DFT results

Q: What does r2SCAN+rVV10 give for N₃S₄O₂F (space group P2₁/c)?
A: The average volume per atom is 15.7 Å3/atom.

Q: What does HSEsol give for Ag₇BeZnIn₂₃As₁₆Se₁₆ (space group P1)?
A: The average volume per atom is 27.0 Å3/atom.